Computed values

Calculations on HfNi2Ge2 [#139] with MACE-MPA-0 (machine-learned potential) (remark: without LO-TO splitting) yield a highest optical phonon frequency at Γ of 282 cm^-1. Calculations on Cd2Zn2SeS3 [#1] with Stillinger-Weber (force field) (remark: without LO-TO splitting) yield a highest optical phonon frequency at Γ of 466 cm^-1. With DFT (PBEsol), we obtain for AlZn2Cu3 [#65] (remark: without LO-TO splitting) a highest optical phonon frequency at Γ of 304 cm^-1. Calculations on In2C3N6 [#12] (-3% strain applied along the [100] axis) with DFT (PBEsol) (remark: without LO-TO splitting) yield a highest optical phonon frequency at Γ of 2108 cm^-1. With DFT (PBEsol), we obtain for Zn5CdS5Se [#156] (remark: without LO-TO splitting) a highest optical phonon frequency at Γ of 342 cm^-1. Calculations on VTlCs2Se4 [#121] (-0.75% strain applied along the [110] axis) with DFT (PBEsol) (remark: without LO-TO splitting) yield a highest optical phonon frequency at Γ of 381 cm^-1. Calculations on FeB [P-6m2] with DFT-LDA (remark: without LO-TO splitting) yield a highest optical phonon frequency at Γ of 666 cm^-1. Calculations on GeSnS2Se2 [Cm] (on the lattice of ZrSnS2Se2) with r2SCAN+D3(BJ) (remark: without LO-TO splitting) yield a highest optical phonon frequency at Γ of 315 cm^-1. With DFT (PBEsol), we obtain for Al4AsS3 [I4/mmm] (+1.2% uniaxial strain along [001]) (remark: without LO-TO splitting) a highest optical phonon frequency at Γ of 297 cm^-1. Calculations on HgCd2MgSe4 [#121] with r2SCAN meta-GGA (remark: without LO-TO splitting) yield a highest optical phonon frequency at Γ of 282 cm^-1. With r2SCAN+D3(BJ), we obtain for As4Se5 [#11] (P = 1.5 GPa) (remark: without LO-TO splitting) a highest optical phonon frequency at Γ of 258 cm^-1. Calculations on K2CdTiO4 [I-4] with DFT (PBEsol) (remark: without LO-TO splitting) yield a highest optical phonon frequency at Γ of 747 cm^-1.